Formula	Symmetry	System	Method	Result
Ag4O3	C2/c	-	r²SCAN	Ag 4d PDOS at E_F (states/eV/Ag atom) 0.15; O 2p PDOS at E_F (states/eV/O atom) 0.23
Cu5SbCl12	C2/m	-	r²SCAN+rVV10	effective mass of electrons 25.00 m0
Al3AuMg2	No. 194	-	r²SCAN	V_zz(Mg) -0.50 ×10²¹ V/m²; EFG asymmetry parameter η at the Mg site 0.00; size of the Mg NMR quadrupolar coupling C_Q 2.43 MHz; highest nuclear quadrupole resonance frequency of magnesium 0.728 MHz; V_zz(Al) 0.54 ×10²¹ V/m²; EFG asymmetry parameter η at the Al site 0.62
LaMg2Ir2	I4/mmm	-	r²SCAN	spectral reflectance R(λ) at 450 nm 59 %; spectral reflectance R(λ) at 550 nm 58 %; spectral reflectance R(λ) at 633 nm 55 %; spectral reflectance R(λ) at 650 nm 56 %
NaHoPd6O8	Pm-3	-	r²SCAN	Re ε_r at 633 nm wavelength 0.96; absorptive part ε_2 of the complex permittivity for 633 nm light 13
BiSn3Rh4Sr2	No. 115	119Sn Mössbauer spectrum	r²SCAN	mean IS (vs. CaSnO3 or SnO2) 1.76 mm/s
Pt2AgSe4	No. 10	-	HSE06	theoretical E_g^dir 1.10 eV; theoretical band gap including spin-orbit coupling 0.69 eV; theoretical lowest direct energy gap with spin–orbit effects 1.11 eV
MnCrVNb	No. 216	-	r²SCAN	first-neighbor distance r(Nb–Cr) 2.61 angstrom; first-neighbor distance r(Nb–Mn) 2.61 angstrom; first-neighbor distance r(V–Cr) 2.61 angstrom
Co8HfSc3	No. 160	-	r²SCAN	mean Sc Bader volume 10.5 Å3; mean Hf Bader volume 14.2 Å3; mean Co Bader volume 14.7 Å3
PtRhSr6	No. 38	-	r²SCAN+rVV10	bulk modulus B 22 GPa
PaPdLiTe3	No. 11	-	r²SCAN+rVV10 shifted to the HSE06 gap	theoretical optical absorption onset relative to E_g 0.38 eV; E_onset (direct absorption, α = 10/μm) 1.29 eV; 589 nm absorption coefficient due to k-conserving transitions 42 per μm; ideal solar cell efficiency for a 0.5 μm thick absorber with direct absorption only 14.0 %
PtV8Ta3	No. 160	-	r²SCAN	atomic volume 14.6 Å³ per atom